DFT results

[r²SCAN] a-Ga0.9Si0.1O1.55/1L MoS2 insulator-semiconductor interface (remark: a learned potential made the glass; this method failed its lab check): insulator density = 4.501 g/cm³, insulator's optical permittivity = 3.117
[r²SCAN] V/BP(001) interface: interface energy = 0.57 J/m²
[r2SCAN+rVV10] cubic BaZrO3(110)/cubic Gd3Ga5O12(110): work of separation = 1.99 J/m², shortest distance across = 1.83 Å, interface dipole = 0.62 eV
[r2SCAN with HSE06 band edges] largely disordered Zn3W on amorphous ZrO2 with 2 O/nm² between them (remark: a learned potential made the glass; doubtful): hole barrier = 3.921 eV
[r2SCAN+rVV10] orthorhombic YAlO3(001)/cubic GaSb(110): work of separation = 0.74 J/m², shortest distance across = 1.88 Å, interface dipole = -0.50 eV
[r2SCAN+rVV10 with HSE06 band edges] Bi(0001) on top of sinoite-type Si2N2O(110): electron barrier = 4.29 eV
[r2SCAN+rVV10 with HSE06 band edges] chalcopyrite MgGeAs2(100) on a tetragonal AlGaAs2(001) [zincblende (100)] substrate, coincidence cell 3 (remark: not checked against measurements): valence offset (film less substrate) = -0.06 eV, conduction offset (film less substrate) = -0.29 eV
[r2SCAN+rVV10] tetragonal Sn(110)/trigonal PtS2(0001) (remark: this method failed a lab check: work of separation): work of separation = 0.44 J/m²
[r2SCAN with HSE06 band edges] WC/β-Ga2O3(100) interface (remark: this method failed its lab check): electron barrier = 0.33 eV, hole barrier = 3.86 eV
[r2SCAN+rVV10] rhombohedral KPrO2(0001)/orthorhombic CaSO4(100): work of separation = 0.29 J/m², shortest distance across = 2.90 Å, interface dipole = -0.09 eV
[HSE06 with r2SCAN's spin-orbit shift] bilayer with SnSe2 on top of MoSe2: calculated lower sheet's gap = 1.795 eV, calculated upper sheet's gap = 1.452 eV
[r2SCAN+rVV10 with HSE06 band edges] cubic In2O3(110) on a rhombohedral MgTiO3(10-14) substrate: valence offset (film less substrate) = 0.77 eV, conduction offset (film less substrate) = -1.89 eV
[r2SCAN+rVV10] F-43m AlAs(100) on I-42d MgGeP2(001), fit 2 (remark: not checked against measurements): valence offset (film less substrate) = 0.08 eV, conduction offset (film less substrate) = 0.07 eV
[r2SCAN+rVV10 with HSE06 band edges] zircon GdVO4(110) on an orthorhombic CdP2(010) substrate (remark: 4f levels left out): valence offset (film less substrate) = -3.61 eV, conduction offset (film less substrate) = -1.27 eV
[r2SCAN+rVV10] chalcopyrite MgGeP2(110) on a tetragonal CuAlSe2(110) substrate (remark: not checked against measurements): valence offset (film less substrate) = -0.40 eV, conduction offset (film less substrate) = -0.24 eV
[r2SCAN with HSE06 band edges] crystalline Hf3ZrC4 on amorphous ZrO2 (remark: a learned potential made the glass; doubtful): hole barrier = 3.422 eV